## In2Sn7 in P-31m
MACE-MPA-0 (machine-learned potential) results
compression modulus: 44 GPa